Task: estimate the PBE result for Hg2HfI6 (R-3, no. 148).
Answer: magnetic moment 0.00 μB/atom

Task: estimate the r2SCAN result for Re3BC (P-3m1, no. 164).
Answer: magnetic moment 0.00 μB/atom

Q: What does HSE06 give for RaAcCuSe3 (Cmcm, no. 63)?
A: The magnetic moment is 0.00 μB/atom.

Q: What does r2SCAN+U+rVV10 give for Sr2CoO3Br (P2_1/m, no. 11)?
A: The magnetic moment is 0.00 μB/atom.